Calculated properties

With r2SCAN meta-GGA, we obtain for polar orthorhombic (Pca21) HfO2 with Ba on 3.12% of the cation sites and compensating vacancies on 1.56% of the O sites ((001) film at 0% biaxial strain, one quasi-random Hf31BaO63 cell, lowest unconstrained path found for polarization reversal in 32 formula units) (remark: not checked against measurements) a polarisation switching barrier of 37.5 meV per formula unit. Calculations on Si2H6 adsorbed on the Ir(111) surface with 3.1 preadsorbed acetylacetonate ligands per nm² (1.61 nm² cell, acac: acetylacetonate) with rev-vdW-DF2 (remark: it may split as it lands; the layer has a lower arrangement that the search missed; the search may have missed a lower arrangement of the layer) yield a longest Si–H bond in the adsorbed species of 1.50 Å and a Si–Si bond distance in the adsorbate of 2.35 Å. With r2SCAN with semicore states, we obtain for an O atom (bonded to 3 In and 1 Zn at 1.96 to 2.25 Å) in amorphous phase of In-Ga-Zn-O with 10:1:1 cation stoichiometry (defect-free, melt-quenched sample 2) (remark: such values missed their lab check; a learned potential made the glass) a C_Q (e²qQ/h) of ¹⁷O of 2.48 MHz. Calculations on gaseous InH2(NHMe)⁺ (doublet, cation of: dihydrido(methylamido)indium) with ωB97X-D3(BJ) yield an In–H distance (center to ligand) of 1.674 Å, an In–N distance of 2.270 Å, a ∠H–In–H of 156 degrees, a H-In-N bond angle (min.) of 101 degrees and a maximum H–In–N valence angle of 104 degrees. With transition-state theory on r2SCAN+rVV10, we obtain for the reaction Ru(EtCp)(dmpd) → Ru(dmpd)* + EtCp* (Ru(EtCp)(dmpd) = (2,4-dimethylpentadienyl)(ethylcyclopentadienyl)ruthenium) at a full inhibitor layer of ethanol (bound by EtOH → C2H5O* + ½ H2; 6.7 per nm²) on bare TiN(100) (1.78 nm² cell, gas at 10 Pa) (remark: not checked against measurements; a surface atom is drawn up, over an unknown barrier; from a constrained structure, not a true saddle; the final products' energy is unknown; with estimated vibrations) a lg(r_net / s⁻¹) per site, competing pathways excluded, T = 150 °C of -69.6, a lg(r_net / s⁻¹) per site, competing pathways excluded, T = 250 °C of -56.5 and a lg(r_net / s⁻¹) per site, competing pathways excluded, T = 350 °C of -47.6. Calculations on Si–N bond cleavage by aqueous OH⁻ in the silicon nitride cluster model Si(NHSiH3)2(OH)-NHSiH3 (with 3 extra explicit water molecules and 1 M etchant, via an associative route other than the lowest route identified) with ωB97M-V/SMD//B3LYP-D4 (remark: this method missed its lab check; ωB97M-V's Si-N barriers are far below those from measured etch rates) yield a ΔG‡ at 25 °C (maximum rise in G from the reactants or any prior minimum) of 60.6 kJ/mol. With r2SCAN+rVV10, we obtain for a free-standing (-101) slab of monoclinic (P21/c) HfO2 with 8 cation layers (3 H2O adsorbed on each surface per 35 Å² cell) (remark: not checked against measurements; sensitive to the arrangement of H) an unsigned vacuum potential jump ΔV_vac between opposite faces of 0.07 eV and a shift in bulk-based ionization potential from the bare-slab value (averaged over both surfaces) of -0.69 eV. Calculations on wurtzite Al0.67Sc0.33N with Y on 8.33% of the cation sites ((0001) film at -3% biaxial strain, one quasi-random Al28Sc16Y4N48 cell, uniform polarization reversal through the layered hexagonal structure) with DFT (PBEsol) yield a spontaneous polarisation along c, taken as half the switched charge of 119.5 μC cm⁻². With r2SCAN+rVV10, we obtain for CHF3 on clean Co(0001) (molecular adsorption, coverage 1.19 nm⁻²) (remark: this method missed its lab check) an E_slab+ads − E_slab − E_ads,free of -0.24 eV. With HSE06 hybrid DFT, we obtain for tetragonal (P42/nmc) ZrO2 co-doped with Y on 6.25% and Ge on 3.12% of the cation sites, with compensating vacancies on 1.56% of the O sites (unstressed, disorder represented by a single Zr29Y2GeO63 quasirandom cell) (remark: not checked against measurements) a mean electronic dielectric constant of 4.64. With HSE06 ΔSCF on r2SCAN geometries, we obtain for an O atom (neighbours Ga at 1.98 Å (which has 4 O), In at 2.10 Å (5 O), Zn at 2.14 Å (4 O), In at 2.18 Å (5 O); 2.45 Å from the defect) at interstitial H (charge -1; as H on metal; nearest metals Zn at 1.7 Å, Ga at 1.8 Å, Zn at 2.7 Å, Ga at 2.9 Å and Zn at 3.0 Å) in InGaZnO4 (amorphous) (remark: not checked against measurements; a learned potential made the glass; usually not the lowest form at this charge; without the cell's charged background, about 0.2 eV higher per unit of positive charge) an O 1s chemical shift in binding energy, referenced to the average of all O sites in the defect-free film of -0.12 eV. With r2SCAN meta-GGA, we obtain for a Ga atom (bonded to 4 O; 3.39 Å from the defect) at an O vacancy holding one H (charge -1; as H on metal; the missing O was bonded to 2 In and 1 Ga; nearest metals In at 2.0 Å, In at 2.0 Å, In at 3.4 Å, In at 3.4 Å and In at 3.5 Å) in a-InGaO (In:Ga = 3:1) (remark: not checked against measurements; a learned potential made the glass; metals trap two of the electrons, and in HSE06 such forms are almost never as stable as charge +1; without the cell's charged background, about 0.2 eV higher per unit of positive charge; with the core hole its sign may differ) an initial-state gallium 1s core-electron binding energy minus its mean value in the film without defects of -0.36 eV and an initial-state ΔBE(Ga 1s) vs. the same atom without the defect of -0.28 eV. Calculations on the reaction Al(C2H5)2(Cp)* → Al(C2H5)(Cp)* + C2H5* on Al/Sc-terminated Al3Sc(111) with harmonic transition-state theory on optB88-vdW//rev-vdW-DF2 (remark: the same calculation in rev-vdW-DF2 missed its lab check on barriers) yield a decadic logarithm of the forward rate coefficient in s⁻¹ at 200 °C of 9.1, a decadic logarithm of the forward rate coefficient in s⁻¹ at 300 °C of 9.8, a decadic logarithm of the forward rate coefficient in s⁻¹ at 400 °C of 10.3, a 300 °C reverse rate constant per site at unit coverages, log10(k/s⁻¹) of 7.9 and a reactive sticking coefficient at 300 °C (log10) of 0.0. With r2SCAN meta-GGA, we obtain for gadolinium-doped wurtzite GaN (16.7% of cation sites) ((0001) thin film under +2% biaxial strain, one quasirandom Ga40Gd8N48 supercell) (remark: the same calculation in r2SCAN+rVV10 missed its lab check) an ε_∞,⊥ of 6.01 and an ion-clamped dielectric constant parallel to c of 6.00. Calculations on the reaction Mo(N(CH3)2)N* + H* → MoN* + HN(CH3)2* on Mo/N-terminated β-Mo2N(001) with optB88-vdW//rev-vdW-DF2 (remark: the same calculation in rev-vdW-DF2 missed its lab check; the saddle is only one stage's, and another may be higher; DFT didn't follow the whole path) yield an activation energy relative to the separately adsorbed reactants of 1.75 eV. With r2SCAN+rVV10//rev-vdW-DF2, we obtain for the decomposition of surface-bound CH3C(O)CHCHCHCH to surface-bound CH3C(O)CHCHCHC and hydrogen adatom on Rh(211) (remark: the same calculation in rev-vdW-DF2 missed its lab check; the slab's lower magnetic state isn't used) a transition-state energy relative to the adsorbed reactant of 0.16 eV.